Simulation summary

Q: What does SCAN give for BeCuAuSiSe4 in I-4?
A: The heat of formation is -0.3 eV atom⁻¹.